Q: What does RPBE on rescaled r²SCAN geometries give for a freestanding 0.55-nm-diameter nanowire oriented along the [100] direction of cubic Al (space group Fm-3m) (6 atoms per period) (remark: not checked against measurements; partly reconstructed from the ideal cut)?
A: The E − E_bulk per atom at 0 K is 0.745 eV per atom and the energy relative to bulk, normalised to the nominal surface area (T = 0 K) is 1.00 J/m^2.

Q: What does RPBE on rescaled r²SCAN geometries give for an unsupported 0.89-nm-thick nanosheet with (100) faces, made of cubic Cu (space group Fm-3m) (5 ML thick) (remark: not checked against measurements)?
A: The E − E_bulk per atom at 0 K is 0.205 eV per atom and the energy relative to bulk, normalised to the nominal surface area (T = 0 K) is 1.21 J/m^2.

Task: estimate the PBEsol on rescaled r²SCAN geometries result for an unsupported 0.47-nm-thick nanosheet with (111) faces, made of cubic Ag (space group Fm-3m) (2 ML thick) (remark: not checked against measurements).
Answer: E − E_bulk per atom at 0 K 0.442 eV per atom and energy relative to bulk, normalised to the nominal surface area (T = 0 K) 0.99 J/m^2

Task: estimate the PBEsol result for an unsupported 0.23-nm-thick nanosheet with (111) faces, made of cubic Pt (space group Fm-3m) (thickness of 1 atomic plane) (remark: not checked against measurements).
Answer: E − E_bulk per atom at 0 K 1.460 eV per atom and energy relative to bulk, normalised to the nominal surface area (T = 0 K) 1.76 J/m^2

Q: What does RPBE on rescaled r²SCAN geometries give for an unsupported 0.23-nm-thick nanosheet with (111) faces, made of tetragonal TiAl (space group P4/mmm) (1-atomic-layer slab, indexed in the four-atom cell setting) (remark: not checked against measurements)?
A: The E − E_bulk per atom at 0 K is 1.435 eV per atom and the energy relative to bulk, normalised to the nominal surface area (T = 0 K) is 1.62 J/m^2.

Q: What does RPBE on rescaled r²SCAN geometries give for an unsupported 0.81-nm-thick nanosheet with (110) faces, made of cubic NiAl (space group Pm-3m) (4 ML thick) (remark: not checked against measurements)?
A: The E − E_bulk per atom at 0 K is 0.269 eV per atom and the energy relative to bulk, normalised to the nominal surface area (T = 0 K) is 1.43 J/m^2.

Q: What does RPBE on rescaled r²SCAN geometries give for a free-standing 1.22 nm diameter [111] nanowire of Ir (space group Fm-3m) (55 atoms per repeat) (remark: not checked against measurements)?
A: The E − E_bulk per atom at 0 K is 0.802 eV per atom and the energy relative to bulk, normalised to the nominal surface area (T = 0 K) is 2.70 J/m^2.

Q: What does RPBE on rescaled r²SCAN geometries give for a freestanding 0.78-nm-diameter nanowire oriented along the [100] direction of tetragonal NbP (space group I4_1md) (Nb5P5 per period, 10 atoms in total) (remark: not checked against measurements)?
A: The E − E_bulk per atom at 0 K is 0.891 eV per atom and the energy relative to bulk, normalised to the nominal surface area (T = 0 K) is 1.72 J/m^2.